EuCuP in P63/mmc by r2SCAN → maximum local magnetic moment 6.79 μB, magnetic polarization J 1.40 T, absolute spin polarisation at the Fermi level 96 %, energy change from FM to the most stable non-FM ordering 37 meV per magnetic atom
cesium titanium sulfide CsTi2S4 in R-3m, (10-11) facet by PBE → γ_surf 0.24 J/m^2
LaCuSnSb in P4/nmm by PBEsol → ΔE_f -0.63 eV atom⁻¹
strontium tin telluride Sr3Sn4Te7 in R3 by r2SCAN+rVV10 → ΔE_f -0.99 eV atom⁻¹
MgTeO4 in Pnc2 by r2SCAN+rVV10 → V/N 10.9 Å^3/atom
Cs2Cu5Au12 in R-3m by PBE → ΔE_f -0.03 eV atom⁻¹
RhVO4 (rhodium orthovanadate) in Cmcm, share: 20 by HSE06 with 20% exact exchange → HSE06 bandgap (20% HF exchange) 1.76 eV
Sn in Ge(001) under −2% strain exposed to Cl at Δμ_Cl = −0.02 eV by VASP (PBE) → E_surf 0.186 J/m^2, average surface stress σ_s -0.0194 N/m, distance to the nearest boundary in the phase diagram 0.60 eV, E_segr -0.261 eV